Computed values

Q: What does PBE give for Mo3 N2 W1 (Imm2) (+1.6% biaxial strain in the (100) plane)?
A: The maximum first-shell bond length around nitrogen is 2.163 Å and the strain perpendicular to the (100) plane is -0.799 %.

Q: What does PBEsol give for Hf1 N8 Si5 (Pm) (+1.2% biaxial strain in the (001) plane)?
A: The maximum first-shell bond length around nitrogen is 1.812 Å and the strain perpendicular to the (001) plane is -0.922 %.

Q: What does PBE give for Al1 Ga1 N3 Y1 (Cm) (+0.75% uniaxial strain along [001])?
A: The maximum first-shell bond length around nitrogen is 2.007 Å and the mean transverse normal strain is -0.209 %.

Task: estimate the r²SCAN result for C2 Hf3 N6 Nb5 (Amm2) (+1% biaxial strain in the (001) plane).
Answer: maximum first-shell bond length around nitrogen 2.358 Å and strain perpendicular to the (001) plane -0.759 %

Task: estimate the PBE result for Al1 N1 Zr3 (Cmcm) (-1.5% biaxial strain in the (001) plane).
Answer: maximum first-shell bond length around nitrogen 2.328 Å and strain perpendicular to the (001) plane 1.027 %

Q: What does r²SCAN give for Ge2 N4 Si1 (Cc) (-1% uniaxial strain along [010])?
A: The maximum first-shell bond length around nitrogen is 1.873 Å.

Task: estimate the PBEsol result for C1 N3 Nb3 Ta1 (Pmm2) (-1% uniaxial strain along [001]).
Answer: maximum first-shell bond length around nitrogen 2.260 Å and mean transverse normal strain 0.234 %

Q: What does LDA give for AlB3N3P (Cm) (-1% uniaxial strain along [001])?
A: The maximum first-shell bond length around nitrogen is 1.616 Å and the mean transverse normal strain is 0.150 %.

Task: estimate the PBEsol result for Al2 N7 Sc5 (C2/m) (-1.5% biaxial strain in the (001) plane).
Answer: maximum first-shell bond length around nitrogen 2.254 Å and strain perpendicular to the (001) plane 0.906 %

Q: What does PBE give for baddeleyite-type TaNO (-3.6% uniaxial strain along [001])?
A: The maximum first-shell bond length around nitrogen is 2.146 Å and the mean transverse normal strain is 0.864 %.

Task: estimate the PBEsol result for Al1 N8 Sc7 (C2/m) (+1.5% uniaxial strain along [010]).
Answer: maximum first-shell bond length around nitrogen 2.277 Å and mean transverse normal strain -0.285 %

Q: What does r²SCAN give for Hf2Ti2CN3 (Cm) (-0.8% biaxial strain in the (001) plane)?
A: The maximum first-shell bond length around nitrogen is 2.243 Å and the strain perpendicular to the (001) plane is 0.473 %.

Task: estimate the PBEsol result for In5 N8 Sc3 (Cmm2) (+1.5% biaxial strain in the (010) plane).
Answer: maximum first-shell bond length around nitrogen 2.187 Å and strain perpendicular to the (010) plane -1.250 %

Q: What does PBEsol give for Al1 Ga1 In2 N4 (Cm) (+0.8% biaxial strain in the (001) plane)?
A: The maximum first-shell bond length around nitrogen is 2.185 Å and the strain perpendicular to the (001) plane is -0.706 %.

Task: estimate the PBEsol result for Cs1 F2 N2 Re1 (C2/c) (-2% uniaxial strain along [100]).
Answer: maximum first-shell bond length around nitrogen 1.743 Å and mean transverse normal strain 0.495 %

Task: estimate the r²SCAN result for C2 N2 Nb1 Ti5 (C2) (+1% biaxial strain in the (001) plane).
Answer: maximum first-shell bond length around nitrogen 2.158 Å and strain perpendicular to the (001) plane -0.629 %